Computed values

Mg$_6$SSe$_4$Te in Cm was studied in DFT (PBEsol), where its bulk modulus equals 47 GPa.
Hf$_3$RuZn$_2$ in P4/mmm was studied in DFT (PBEsol), where its bulk modulus equals 149 GPa.
Hf$_4$S$_{10}$Sn in C2/m was studied in PET-OMAD-S+D3(BJ) (machine-learned potential), where its bulk modulus equals 47 GPa.
CdS$_2$Se$_2$Zn$_3$ in Amm2 was studied in DFT (PBEsol), where its bulk modulus equals 67 GPa.
As$_2$BiK$_4$Mg$_4$Sb in I4mm was studied in r2SCAN meta-GGA, where its bulk modulus equals 26 GPa.
Within r2SCAN meta-GGA, Mg2AgInSe4 in I-42m is found to have a bulk modulus of 51 GPa.
Y3Zn2Al3 in Cmcm was studied in DFT (PBEsol), where its bulk modulus equals 75 GPa.
Ge$_6$Nb$_2$Ti in C222 was studied in DFT (PBEsol), where its bulk modulus equals 150 GPa.
Within MACE-MPA-0 (machine-learned potential), Ni$_5$PdPt$_4$ in P4/mmm is found to have a bulk modulus of 214 GPa.
Pt2NiZn in I4/mmm was studied in DFT (PBEsol), where its bulk modulus equals 225 GPa.
Within PET-OMat-S (machine-learned potential), Ag$_2$Pd$_5$ in C2/c is found to have a bulk modulus of 138 GPa.
Within MACE-MPA-0+D3(BJ) (machine-learned potential), I$_4$MgV in P2/m is found to have a bulk modulus of 23 GPa.